At the r²SCAN level, brownmillerite Sr2In2O5 (010) (terminated by half a plane of O over O) shows a half the trace of the surface stress tensor (tensile positive) of -0.6 N/m.

According to r²SCAN+rVV10, Sr5YSe6 (010) (#12) (terminated by 2 Sr over 2 Se) has a surface energy per unit area of 0.88 J m⁻².

At the r²SCAN+rVV10 on a learned potential's paths level, S migration by the vacancy mechanism in bismuthinite (Bi2S3) (Pnma) (charge: -2, path: the easiest that leads in all three directions) shows a migration barrier E_m for 3D percolation of 0.74 eV.

According to r²SCAN, SrRh2F11 (112) (#140) (terminated by F over 2 F, 2 F and Rh, from the bulk band edges) has an IP of 8.00 eV.

At the DD-RSH-CAM level, interstitial Fe in wurtzite AlN (P63mc) shows a PL FWHM (300 K, hole capture, initial charge 0) of 0.77 eV.

At the r²SCAN+rVV10 level, the point defect Va_Cs^{×} in CsPd2Bi2 (#12) (Cs-rich) shows a formation energy before relaxation of 2.32 eV and a Δμ_tot of 0.0 Bohr magnetons.

According to r²SCAN, Sc6GeS5 (10-1) (#12) (terminated by Sc6GeS5 over Sc6GeS5) has a change in distance of the outermost S atoms from the slab midplane on relaxation of 0.08 Å and a change in distance of the outermost Ge atoms from the slab midplane on relaxation of 0.28 Å.

According to r²SCAN, hexagonal ZrP (10-11) (terminated by half a plane of P over P and Zr) has a surface energy per unit area of 1.60 J m⁻².